Simulation summary

Compound; System; Theory; Remark; Result
near-interface V_N, SiO2 on the polar faces of Al0.25Ga0.75N; 1.3 Å inside Al0.25Ga0.75N from interface 1, where its (0001) metal face meets SiO2; r2SCAN; "one site in one model; shallow levels aren't counted; the defect moves or rebonds away from this site"; stable defect charge at EF − EV = 0, with EV that of Al0.25Ga0.75N 3 e
interstitial H near the interface of Al2O3 on Al0.25Ga0.75N(0001); 4.8 Å into the amorphous Al2O3 from interface 1, the Ga face, (0001), of Al0.25Ga0.75N against Al2O3, bonded to 1 O at charge +1, bonded to 1 Al at charge -1; HISS; "one site in one model; shallow levels aren't counted"; "stable defect charge at EF − EV = 0, with EV that of Al0.25Ga0.75N 1 e; stable charge q at the Al0.25Ga0.75N conduction-band edge Fermi level position -1 e"